First-principles data

Task: estimate the G₀W₀@HSE06 result for tetragonal Bi$_{2}$NiO$_{6}$ in P4$_{2}$/mnm, tetragonal (start: HSE06).
Answer: G0W0 quasiparticle band gap with an HSE06 starting point 0.67 eV, smallest same-spin direct gap from G0W0 on top of HSE06 0.7 eV, exchange splitting of the conduction band minimum from G0W0 on top of HSE06 0.00 eV and valence band edge spin splitting (HSE06+G0W0) 0.00 eV

Task: estimate the G₀W₀@HSE06 result for monoclinic O$_{6}$ScV$_{2}$ in Cm, monoclinic (start: HSE06).
Answer: G0W0 quasiparticle band gap with an HSE06 starting point 2.28 eV, smallest same-spin direct gap from G0W0 on top of HSE06 2.39 eV, exchange splitting of the conduction band minimum from G0W0 on top of HSE06 0.00 eV and valence band edge spin splitting (HSE06+G0W0) 2.41 eV

Task: estimate the G₀W₀@HSE06 result for orthorhombic CoGeNa$_{2}$O$_{4}$ in Pmn2$_{1}$, orthorhombic (start: HSE06).
Answer: G0W0 quasiparticle band gap with an HSE06 starting point 4.13 eV, smallest same-spin direct gap from G0W0 on top of HSE06 4.13 eV, exchange splitting of the conduction band minimum from G0W0 on top of HSE06 0.00 eV and valence band edge spin splitting (HSE06+G0W0) 0.00 eV